{"formula": "Mo on S's site in free-standing monolayer MoS2 (2H) under 2% biaxial tension", "xc": "r²SCAN+rVV10", "remark": "not checked against measurements", "energy of formation of the charge-neutral defect, using elemental bcc Mo and α-phase S as references [eV]": 5.39, "E_form of the neutral defect, Mo-rich [eV]": 4.02, "E_form of the neutral defect, S-rich [eV]": 8.13}
{"formula": "free-standing 2H-WS2 monolayer with Pb at the S site", "xc": "DFT-HSE06", "remark": "not checked against measurements", "formation energy when neutral (from fcc Pb and α-S) [eV]": 3.27}
{"formula": "Cu on Se's site in free-standing monolayer 2H-WSe2", "xc": "r²SCAN+rVV10", "remark": "a lower bound, as the guest's own compounds aren't counted; not checked against measurements", "formation energy of the neutral defect, W-rich, relative to face-centred cubic Cu [eV]": 2.97, "formation energy of the neutral defect, Se-rich, relative to face-centred cubic Cu [eV]": 3.78}